Calculated properties

Crystal & Space group & System & Theory & Remark & Result \\
\hline
TiVO$_4$ & I$\bar{4}$m2 & - & PBEsol+SOC & - & density of states within about 0.2 eV of the Fermi energy 0.531 states/eV per atom; largest atomic spin magnetic moment 0.933 μB; maximum absolute m$_{orb}$ over all atomic sites 0.049 μB \\
Mg$_3$Zn$_3$Se$_4$Te$_2$ & P3m1 & - & AM05 & - & electron band mass 0.15 m_0 \\
ScGaAl$_2$O$_6$ & P$\bar{3}$m1 & - & PBEsol & - & electron band mass 0.43 m_0 \\
RbMnBi & P4/nmm & - & r2SCAN & not the ground state & computed VBM–CBM gap 0.00 eV \\
Sc$_{10}$Sb$_3$As$_5$Te$_2$ & Amm2 & - & MACE-MPA-0 (machine-learned potential) & - & heat of formation -1.18 eV per atom \\
Al & Fm-3m & - & r2SCAN & - & density of states within about 0.2 eV of the Fermi energy 0.357 states/eV per atom; average Fermi velocity 15.24 10⁵ m/s \\
Pt2NiPdS8 & P-1 & - & r2SCAN & doubtful: it includes the strain energy of another functional's geometry & heat of formation -0.37 eV per atom \\
FeO$_2$Br & C2/m & in the FeO$_2$I lattice & r2SCAN & - & mean distance to the closest neighbouring atom 2.110 Å; ⟨d⟩ from the Br site to its 2 NNs 2.134 Å \\
ZrTaFe$_7$ & Cm & - & r2SCAN & - & magnetic moment per atom 1.58 μ_B/atom \\
LaPtSbO6 & P312 & -2.4% biaxial strain in the (10-10) plane & HSE06 & - & volume per atom 13.5 A^3/atom \\
Co$_5$Al$_4$ & I4/mmm & under biaxial strain of -4.5% in the (001) plane & LDA & - & computed VBM–CBM gap 0.00 eV \\
Pt5Pd2Zn & I4/mmm & +2.4% biaxial strain in the (100) plane & HSE06 & - & density of states within about 0.2 eV of the Fermi energy 0.621 states/eV per atom \\
TiSTe & P3m1 & under biaxial strain of +3.6% in the (0001) plane & r2SCAN+D3(BJ) & - & volume per atom 24.5 A^3/atom \\
Tl$_2$PdF$_3$Br & Amm2 & - & PBEsol & - & heat of formation -1.31 eV per atom \\
ZnCd3S4 & P-43m & - & LDA & - & volume per atom 22.6 A^3/atom \\
ordered GaAs$_{0.4}$Sb$_{0.6}$ & I$\bar{4}$m2 & uniaxial [110] strain of +0.8% & GW (G₀W₀@r2SCAN) & - & computed minimum direct band gap 0.907 eV \\
Ca$_2$ZrSnO$_6$ & Pmm2 & in the Pb$_2$ZrSnO$_6$ lattice & HSE06 & - & computed minimum direct band gap 4.602 eV \\
K$_2$ZnS$_2$ & Ibam & - & PBEsol & - & electron band mass 0.29 m_0 \\
AuCuS & Cmcm & - & mBEEF & doubtful: it includes the strain energy of another functional's geometry & heat of formation -0.11 eV per atom \\
YAuOS & Cmme & under biaxial strain of +1% in the (001) plane & HSE06 & doubtful & reciprocal of the direction-averaged inverse hole effective mass 0.370 m_0 \\
W$_2$Pt$_2$AlCu & P2$_1$/m & under biaxial strain of -1% in the (001) plane & mBEEF & - & density of states within about 0.4 eV of the Fermi energy 0.499 states/eV per atom \\
FeRh4Si2 & R-3m & - & PBEsol & - & volume per atom 13.5 A^3/atom \\
Sb4MnSe8 & R-3m & +2.4% biaxial strain in the (0001) plane, other dimensions held & PBEsol+DMFT & - & largest lasting magnetic moment of any d shell in the paramagnetic regime 4.156 μB; largest equal-time local magnetic moment of any d shell 4.236 μB \\
CuIn$_5$ & P4/mmm & under biaxial strain of -3% in the (100) plane & r2SCAN & - & cell length c 13.17 Å; crystal density 7.772 g cm⁻³; mean distance to the closest neighbouring atom 2.962 Å; shortest center-to-vertex distance in the In coordination polyhedron 2.819 Å; maximum first-shell bond length around indium 3.363 Å; strain component in the direction normal to (100) 4.049 % \\